formula; case; functional; remark; Rh–H bond length [Å]; d_min(Rh–Rh) [Å]; length of the longest rhodium–rhodium bond [Å]; interatomic distance of the Rh-Si bond (substrate to adsorbate) [Å]
bare Rh(111); "surface Rh atom (bonded to H and 9 Rh, and to Si of the adsorbate; 0.1 Å above the adsorbate-free surface's top heavy atom; one of 2 alike) beside reacted SiH2(NMe2)2 (split into C4H12N2Si (on Rh) and 2 × H (on Rh)), coverage 1.01 per nm²"; r2SCAN+rVV10; other products may be lower; 1.79; 2.69; 2.74; 2.29